- GaIr$_2$Mn (No. 123): r2SCAN electrons per atom (filled shells, Ir 5d) 8.1, band centre from the Fermi level (filled shells, Ir 5d) -3.29 eV, electrons per atom (filled shells, Mn 3d) 5.5, band centre from the Fermi level (filled shells, Mn 3d) -3.04 eV, electrons per atom (filled shells, Ga 4s) 1.1, band centre from the Fermi level (filled shells, Ga 4s) -8.25 eV
- CoCr$_2$NiTa$_2$ (No. 38): r2SCAN electrons per atom (filled shells, Ta 5d) 4.0, band centre from the Fermi level (filled shells, Ta 5d) -2.44 eV, electrons per atom (filled shells, Cr 3d) 5.2, band centre from the Fermi level (filled shells, Cr 3d) -2.09 eV, electrons per atom (filled shells, Co 3d) 7.8, band centre from the Fermi level (filled shells, Co 3d) -2.50 eV